DFT results

We ran DFT-LDA on the (110) surface of TiAg (P4/nmm) (6.0 Å film) and found that its surface formation energy is 1.97 J/m^2.
When Hf2 S1 Se1 Si2 (P4mm) is calculated with DFT (PBE), the a-axis lattice constant is 3.552 angstrom and the lattice parameter c is 8.365 angstrom.
When N1 Ru1 Ta1 (P4/nmm) is calculated with PET-MAD-S 1.6 (machine-learned potential), the ΔH_f is -0.73 eV/atom.
When As substituting for Sn in Mg6HgSn (P4/mmm) (1 in 4) is calculated with DFT (PBE), the a-axis lattice constant is 4.394 angstrom, the lattice parameter c is 9.047 angstrom, the average distance from the dopant site to its 12 nearest neighbors is 3.131 angstrom and the ΔV/V (per-atom volumes) is -1.462 %.